First-principles data

Compound  Space group  System  Method  Remark  Result
B19 TiPt  Pmma, orthorhombic  on the lattice of MoPt  rSCAN  -  D(E) averaged from about 0.2 eV below to about 0.2 eV above E_F 0.844 states/eV per atom; mean magnitude of the group velocity on the Fermi surface 3.723 10⁵ m/s
ordered Sn0.5Ge0.5  I-4m2, tetragonal  +1% biaxial strain in the (110) plane  LDA (VWN)  -  D(E) averaged from about 0.2 eV below to about 0.2 eV above E_F 0.469 states/eV per atom; mean magnitude of the group velocity on the Fermi surface 11.86 10⁵ m/s
SnPtS2Se2  -  free-standing 2D crystal, +2.4% biaxial strain in its plane  RPBE  doubtful: it includes the strain energy of another functional's geometry  energy relative to the unstrained structure 3.057 meV atom⁻¹
ZrTi5N6  C2/m, monoclinic  +1% biaxial strain in the (001) plane  r2SCAN meta-GGA  -  unit-cell edge length a 5.329 Å; length of lattice vector b 9.233 Å; length of lattice vector c 5.247 Å; ρ_calc 5.669 g/cm^3; average distance from each atom to its closest neighbor 2.114 Å; minimum first-shell coordination distance d_min of N 2.085 Å
ordered Ge1.5Sn1.5N4  Pm, monoclinic  -2% uniaxial strain along [001]  DFT (PBE)  -  m_e* 0.15 m0
L11 NiCu  R-3m, rhombohedral  +1% biaxial strain in the (0001) plane  PET-OMat-S (machine-learned potential)  -  energy relative to the unstrained structure 2.473 meV atom⁻¹; mean in-plane stress σ_∥ (positive = tensile) 3.448 GPa
TiTa4NbC6  Cm, monoclinic  -3% uniaxial strain along [010]  PET-OMAD-S (machine-learned potential)  -  mean atomic volume 10.7 A^3/atom
NaSnN  P63mc, hexagonal  -1% uniaxial strain along [0001]  GW (G0W0@PBE)  -  theoretical direct gap E_g,dir 1.865 eV
Zr3S2Se4  -  sheet, on the lattice of Sn3S2Se4  DFT (PBE)  doubtful  ionization potential 5.85 eV
ordered Al0.5In0.5CuO2  P-3m1, trigonal  -  MACE-MPA-0 (machine-learned potential)  -  mean atomic volume 12.3 A^3/atom
In2GaB3N6  Cm, monoclinic  -  PET-MAD-S 1.6 (machine-learned potential)  -  ΔH_f -0.33 eV/atom
Sr2TiRuO6  P4/mmm, tetragonal  -1.2% biaxial strain in the (100) plane  r2SCAN meta-GGA  -  D(E) averaged from about 0.2 eV below to about 0.2 eV above E_F 0.140 states/eV per atom; spin polarization ratio near the Fermi energy -85.49 %; largest local spin magnetic moment μ_spin 1.422 μB; energy relative to the unstrained structure 4.834 meV atom⁻¹; mean in-plane stress σ_∥ (positive = tensile) -5.244 GPa
ordered Zr0.8Ti0.2N  R-3m, rhombohedral  -0.5% biaxial strain in the (0001) plane  DFT (PBEsol)  -  mean atomic volume 11.3 A^3/atom
SnGeTe2  Pmn21  at 3 GPa  DFT-LDA  -  total DOS at the Fermi energy 0.072 states/eV per atom
ordered W0.75Mo0.25O3  P4mm, tetragonal  +1.6% biaxial strain in the (001) plane  DFT (PBE)  -  mean in-plane stress σ_∥ (positive = tensile) 6.638 GPa
V4AlC3 MAX phase  -  +4.5% biaxial strain in the (0001) plane  LAK  -  D(E) averaged from about 0.4 eV below to about 0.4 eV above E_F 0.534 states/eV per atom